Simulation summary

Task: estimate the HSE result for near-interface oxygen vacancy in a-HfO2/a-InGaZnO4 (2.6 Å into the amorphous InGaZnO4 from interface 2, total charge +2, reaction: H in the O vacancy + H on a nearby anion → the vacancy + H2) (remark: one path at one site in one model; the H2 is bound to the site; a doubtful saddle; no saddle lies above both ends; not checked against measurements).
Answer: ETS − EIS 1.70 eV

Task: estimate the HISS result for a three-N-backed Al dangling-bond trap near Si3N4 on polar-face Al0.25Ga0.75N (0.7 Å into the Al0.25Ga0.75N from interface 1, the metal face, (0001), of Al0.25Ga0.75N against Si3N4, total charge +1, reaction: Al-H + H on an anion → bare Al + H2) (remark: one path at one site in one model; not checked against measurements).
Answer: ETS − EIS 1.15 eV, back-reaction barrier, Eb,rev 0.19 eV and energy change of the reaction (products minus reactants) 0.96 eV

Task: estimate the HSE result for an As dangling-bond defect (two Ga back bonds) in the near-interface region of the Al2O3/GaAs(001) stack with As-terminated GaAs (0.7 Å into the GaAs from interface 1, the upper As-terminated (001) face of GaAs against Al2O3, total charge 0, reaction: among the atoms of As• + H2O, a step that breaks O-H and forms As-H and Al-O) (remark: one path at one site in one model; a more direct path may be much lower; the reactants have a lower arrangement; not checked against measurements).
Answer: ETS − EIS 0.46 eV

Task: estimate the r²SCAN+rVV10 result for a Si dangling bond (backed by two C and one N) near the interface of nitrided SiO2 on 4H-SiC(11-20) (0.6 Å into the 4H-SiC from interface 2, total charge 0, reaction: Si• + H2O → Si-OH + H) (remark: one path at one site in one model; the bonds that change differ from those named; an end point may not be fully relaxed; the reactants have a lower arrangement; not checked against measurements).
Answer: ETS − EIS 0.83 eV and energy change of the reaction (products minus reactants) 0.04 eV

Q: What does r²SCAN give for a regular In-O bond near the interface of amorphous SiO2 on amorphous InGaZnO4 (1.8 Å into the amorphous InGaZnO4 from interface 1, total charge 0, reaction: In-O + H2 → In-H + H-O) (remark: one path at one site in one model; not checked against measurements)?
A: The ETS − EIS is 0.26 eV, the back-reaction barrier, Eb,rev is 0.06 eV and the energy change of the reaction (products minus reactants) is 0.20 eV.

Q: What does HISS give for a Si dangling bond (backed by two Si and one Ge, a centre of the Pb family) near the interface of SiO2 on biaxially strained Si0.75Ge0.25(001) (in-plane lattice constant of Si) (0.9 Å into the Si0.75Ge0.25 from interface 1, total charge 0, reaction: Si-H → H in one of that atom's back bonds) (remark: one path at one site in one model; the same calculation in HSE06 missed its lab check)?
A: The ETS − EIS is 1.95 eV, the back-reaction barrier, Eb,rev is 0.13 eV and the energy change of the reaction (products minus reactants) is 1.82 eV.

Task: estimate the RPBE result for normal In-O bond near the interface of a-Al2O3 on a-InGaZnO4 (3.3 Å into the amorphous InGaZnO4 from interface 2, total charge 0, reaction: In-O + HF → In-F + H-O) (remark: one path at one site in one model; the start was held apart, and is no minimum; the start is hardly a minimum; more than one step, with one saddle converged; the path dips below its start; not checked against measurements).
Answer: ETS − EIS 0.15 eV

Task: estimate the HSE result for normal In-O bond near the interface of a-HfO2 on a-In2O3 (0.5 Å into the amorphous In2O3 from interface 1, total charge 0, reaction: among the atoms of In-O + H2, a step that breaks In-O, In-O, In-O, In-O, In-O, In-O and H-H and forms In-O, In-O, In-O, In-H, In-H, In-O, In-O, In-O and O-H) (remark: one path at one site in one model; a more direct path may be much lower; may include a change elsewhere in the stack; not checked against measurements).
Answer: ETS − EIS 0.87 eV and back-reaction barrier, Eb,rev 1.72 eV

Task: estimate the HSE result for an N DB with two Si back bonds near the Si3N4/GaN interfaces on the polar faces (1.8 Å into the amorphous Si3N4 from interface 2, the N face, (000-1), of GaN against Si3N4, total charge +1, reaction: among the atoms of N-H + H on an anion, a step that breaks N-H, N-Si and N-H and forms N-H, N-Si and N-H) (remark: one path at one site in one model; a more direct path may be much lower; more than one step, with one saddle converged; not checked against measurements).
Answer: ETS − EIS 1.75 eV and back-reaction barrier, Eb,rev 2.68 eV

Q: What does HISS give for near-interface oxygen vacancy in a-HfO2/a-In3GaZn2O8 (2.8 Å into the amorphous In3GaZn2O8 from interface 2, total charge +1, reaction: H in the O vacancy → the vacancy + H on a nearby anion) (remark: one path at one site in one model; the reactants have a lower arrangement; not checked against measurements)?
A: The ETS − EIS is 1.44 eV.

Q: What does HISS give for a threefold-coordinated Si with two O and one Si neighbours and an unpaired dangling bond, near the SiO2/Si(111) interface (1.4 Å into the amorphous SiO2 from interface 1, total charge 0, reaction: Si• + NH3 → Si-NH2 + H) (remark: one path at one site in one model; the released atom ends up bonded, not free; an end point may not be fully relaxed; more than one step, with one saddle converged; not checked against measurements)?
A: The ETS − EIS is 0.17 eV.

Q: What does r²SCAN give for near-interface oxygen vacancy in a-Al2O3/a-SiO2 (0.5 Å into the amorphous SiO2 from interface 1, total charge +1, reaction: H in the O vacancy → the vacancy + H on a nearby anion) (remark: one path at one site in one model; more than one step, with one saddle converged; not checked against measurements)?
A: The ETS − EIS is 1.96 eV.

Q: What does HISS give for a Si dangling bond (backed by three Si) near the interface of Al2O3 on Si(001) (0.5 Å into the Si from interface 2, the lower (001) face of Si against Al2O3, total charge 0, reaction: Si• + HF → Si-F + H) (remark: one path at one site in one model; the released atom ends up bonded, not free; an end point may not be fully relaxed; more than one step, with one saddle converged; the path dips below its start; not checked against measurements)?
A: The ETS − EIS is 0.62 eV.

Task: estimate the HISS result for near-interface oxygen vacancy in a-Al2O3/a-InGa3Zn2O8 (0.4 Å into the amorphous Al2O3 from interface 2, total charge +2, reaction: H in the O vacancy + H on a nearby anion → the vacancy + H2) (remark: one path at one site in one model; the H2 is bound to the site; an end point may not be fully relaxed; more than one step, with one saddle converged; the path dips below its start; the reactants have a lower arrangement; not checked against measurements).
Answer: ETS − EIS 0.56 eV

Task: estimate the r²SCAN result for normal Ga-O bond near the interface of a-HfO2 on a-InGa3Zn2O8 (1.6 Å into the amorphous InGa3Zn2O8 from interface 2, total charge 0, reaction: Ga-O + H2O → Ga-OH + H-O) (remark: one path at one site in one model; not checked against measurements).
Answer: ETS − EIS 2.27 eV, back-reaction barrier, Eb,rev 2.11 eV and energy change of the reaction (products minus reactants) 0.15 eV

Task: estimate the HISS result for near-interface oxygen vacancy in a-HfO2/a-InGaZn4O7 (2.0 Å into the amorphous InGaZn4O7 from interface 2, total charge +2, reaction: H in the O vacancy + H on a nearby anion → the vacancy + H2) (remark: one path at one site in one model; the H2 is bound to the site; not checked against measurements).
Answer: ETS − EIS 1.84 eV, back-reaction barrier, Eb,rev 0.77 eV and energy change of the reaction (products minus reactants) 1.07 eV

Task: estimate the HSE result for a regular arsenic-arsenic bond near the interface of Al2O3 with the arsenic-terminated (001) face of In0.5Ga0.5As (1.2 Å into the In0.5Ga0.5As from interface 1, the upper As-terminated (001) face of In0.5Ga0.5As against Al2O3, total charge 0, reaction: among the atoms of As-As + H2O, a step that breaks As-Al and O-H and forms As-H) (remark: one path at one site in one model; a more direct path may be much lower; not checked against measurements).
Answer: ETS − EIS 0.51 eV and back-reaction barrier, Eb,rev 0.96 eV

Task: estimate the LC-ωPBE result for a Ga dangling bond back-bonded to three N atoms near the interface of SiO2 on the polar faces of GaN (0.7 Å into the GaN from interface 1, the Ga face, (0001), of GaN against SiO2, total charge 0, reaction: Ga• + H2 → Ga-H + H) (remark: one path at one site in one model; the released atom ends up bonded, not free; an end point may not be fully relaxed; not checked against measurements).
Answer: ETS − EIS 0.90 eV, back-reaction barrier, Eb,rev 0.46 eV and energy change of the reaction (products minus reactants) 0.44 eV

Q: What does HSE give for near-interface regular oxygen atom, a-Al2O3 on a-In3GaZn2O8 (3.2 Å into the amorphous Al2O3 from interface 1, total charge +1, reaction: O-H → H on another O, sought towards the channel's middle) (remark: one path at one site in one model; an end point may not be fully relaxed; not checked against measurements)?
A: The ETS − EIS is 0.37 eV, the back-reaction barrier, Eb,rev is 0.13 eV and the energy change of the reaction (products minus reactants) is 0.24 eV.

Task: estimate the r²SCAN result for an O vacancy near the interface of amorphous ZrO2 on amorphous Al2O3 (1.8 Å into the amorphous ZrO2 from interface 1, total charge +1, reaction: H in the O vacancy → the vacancy + H on a nearby anion) (remark: one path at one site in one model; an end point may not be fully relaxed; not checked against measurements).
Answer: ETS − EIS 3.13 eV

Q: What does r²SCAN+rVV10 give for Si dangling bond (Ge, O, Si back bonds) near the interface in HfO2/SiO2/Si0.5Ge0.5(001) strained to match Si (0.7 Å into the Si0.5Ge0.5 from interface 1, the upper (001) face of Si0.5Ge0.5 against SiO2, total charge 0, reaction: Si• + H2O → Si-OH + H) (remark: one path at one site in one model; the released atom ends up bonded, not free; not checked against measurements)?
A: The ETS − EIS is 1.93 eV.

Task: estimate the HSE result for an N vacancy near the interface of Si2N2O on Si(001) (1.4 Å into the amorphous Si2N2O from interface 1, total charge +1, reaction: among the atoms of the N vacancy + H2, a step that breaks N-Si, Si-Si and H-H and forms Si-H and Si-H) (remark: one path at one site in one model; a more direct path may be much lower; not checked against measurements).
Answer: ETS − EIS 1.04 eV and back-reaction barrier, Eb,rev 1.18 eV

Q: What does HISS give for a dangling bond of O3≡Ge• type near the Ge(001)/GeO2 interface (3.7 Å into the amorphous GeO2 from interface 2, total charge 0, reaction: Ge• + HCl → Ge-Cl + H) (remark: one path at one site in one model; the released atom ends up bonded, not free; an end point may not be fully relaxed; more than one step, with one saddle converged; the path dips below its start; not checked against measurements)?
A: The ETS − EIS is 1.42 eV.

Q: What does r²SCAN give for Si dangling bond (Ge, O, Si back bonds) near the interface in HfO2/SiO2/Si0.75Ge0.25(001) strained to match Si (0.6 Å into the Si0.75Ge0.25 from interface 1, the upper (001) face of Si0.75Ge0.25 against SiO2, total charge -1, reaction: Si-H → H in one of that atom's back bonds) (remark: one path at one site in one model; a carrier stays in the bands, so the reacting atoms have another charge; the same calculation in HSE06 missed its lab check)?
A: The ETS − EIS is 2.15 eV.

Task: estimate the RPBE result for threefold-coordinated Si atom bonded to two N and one O, close to the Si4O5N2/Si(001) interface (1.9 Å into the amorphous Si4O5N2 from interface 1, total charge 0, reaction: Si-H + H2O → Si-OH + H2) (remark: one path at one site in one model; not checked against measurements).
Answer: ETS − EIS 1.94 eV, back-reaction barrier, Eb,rev 2.35 eV and energy change of the reaction (products minus reactants) -0.40 eV

Q: What does HISS give for a regular O atom near the interface of amorphous Al2O3 on β-Ga2O3(-201) (3.4 Å into the amorphous Al2O3 from interface 2, total charge +1, reaction: O-H → H on another O, sought towards the channel's middle) (remark: one path at one site in one model; not checked against measurements)?
A: The ETS − EIS is 0.69 eV.

Q: What does r²SCAN+rVV10 give for V_O near the interface of orthorhombic Hf0.5Zr0.5O2 with its (100) face on amorphous SiO2 (5.0 Å into the amorphous SiO2 from interface 1, total charge 0, reaction: Si-Si + H2 → Si-H + H-Si) (remark: one path at one site in one model; may include a change elsewhere in the stack; not checked against measurements)?
A: The ETS − EIS is 1.99 eV, the back-reaction barrier, Eb,rev is 2.85 eV and the energy change of the reaction (products minus reactants) is -0.86 eV.

Q: What does r²SCAN give for the Si dangling bond with one back bond each to Ge, O and Si near the SiO2/Si0.5Ge0.5(001) interface (Si0.5Ge0.5 strained to Si) (0.7 Å into the Si0.5Ge0.5 from interface 2, total charge 0, reaction: Si• + H2 → Si-H + H) (remark: one path at one site in one model; the released atom ends up bonded, not free; the same calculation in HSE06 missed its lab check)?
A: The ETS − EIS is 0.40 eV.

Q: What does LC-ωPBE give for a near-interface N dangling bond back-bonded to three Ga atoms in Al2SiO5/GaN(0001) (1.1 Å into the GaN from interface 2, the N face, (000-1), of GaN against Al2SiO5, total charge 0, reaction: among the atoms of N• + H2, a step that breaks N-H and forms N-H) (remark: one path at one site in one model; a more direct path may be much lower; the dangling bond's spin starts on another atom; not checked against measurements)?
A: The ETS − EIS is 0.80 eV and the back-reaction barrier, Eb,rev is 0.80 eV.

Q: What does HSE give for near-interface oxygen vacancy in a-HfO2/a-SiO2 (1.2 Å into the amorphous HfO2 from interface 1, total charge 0, reaction: the O vacancy + H2 → 2 H on its cations) (remark: one path at one site in one model; the H2 is bound to the site; may include a change elsewhere in the stack; not checked against measurements)?
A: The ETS − EIS is 0.15 eV, the back-reaction barrier, Eb,rev is 1.99 eV and the energy change of the reaction (products minus reactants) is -1.84 eV.

Q: What does RPBE give for near-interface oxygen vacancy in a-ZrO2/a-SiO2 (0.3 Å into the amorphous ZrO2 from interface 1, total charge 0, reaction: the O vacancy + H2 → 2 H on its cations) (remark: one path at one site in one model; the H2 is bound to the site; may include a change elsewhere in the stack; the reactants have a lower arrangement; not checked against measurements)?
A: The ETS − EIS is 0.16 eV and the energy change of the reaction (products minus reactants) is -0.97 eV.

Q: What does LC-ωPBE give for a twofold-coordinated N with a dangling bond (bonded to two Si) near the Si3N4/Si(001) interface (1.6 Å into the amorphous Si3N4 from interface 1, total charge 0, reaction: N• + H2 → N-H + H) (remark: one path at one site in one model; the dangling bond's spin starts on another atom; the bonds that change differ from those named; not checked against measurements)?
A: The ETS − EIS is 1.44 eV, the back-reaction barrier, Eb,rev is 1.19 eV and the energy change of the reaction (products minus reactants) is 0.25 eV.